First-principles data

CHGNet 0.3.0 (machine-learned potential) predicts that AlZr₂NbO₈ (I4̄) (-3% [001] uniaxial strain, lateral dimensions fixed) has a strain energy of 9.253 meV atom⁻¹ and a uniaxial stress (tension positive) of -9.010 GPa. PBE gives HfSnS₄ (I4₁/a) a relative energy vs. the R3̄m polymorph of -174.3 meV atom⁻¹. LDA predicts that Sc₂GaAl₂N₅ (R3̄m) (using the Sc₂InAl₂N₅ cell parameters) has a CBM effective mass of 0.37 m_0. PET-OMat-S (machine-learned potential) predicts that Zn2Re2O7 (Fd-3m) has an isotropic shear modulus μ (Hill approximation) of 63.87 GPa, an E_VRH of 167.9 GPa, an elastic tensor component C11 of 245.1 GPa, an elastic tensor component C12 of 103.3 GPa, an elastic tensor component C44 of 59.58 GPa and a Hill-averaged Poisson ratio of 0.314. PET-OMAD-S (machine-learned potential) predicts that WC-type NbN (P6̄m2) (remark: without LO-TO splitting) has a highest Γ-point phonon frequency of 540 cm⁻¹. PBEsol predicts that Cd2SeTe (P-4m2) (remark: without LO-TO splitting) has a highest Γ-point phonon frequency of 170 cm⁻¹. LDA gives Ti₂CGe (P6₃/mmc) (using the Ti₂CSn cell parameters) a D(E) averaged from about 0.2 eV below to about 0.2 eV above E_F of 0.502 states/eV per atom. GFN1-xTB (tight binding) predicts that Ge4Si (Imma) (-1.5% biaxial strain in the (001) plane) has a cell volume per atom of 23.5 Å^3/atom.